{"formula": "ATO-type SiO2 at 230 K and 3.5 bar", "case": "10% Kr in Ar", "xc": "VASP (rev-vdW-DF2)", "gas selectivity": 21.1}
{"formula": "zeolitic GaPO4 (IZA code LAU) under 3 bar at 380 K", "case": "5% Cl2 in N2", "xc": "VASP (PBE-TS)", "gas selectivity": 258}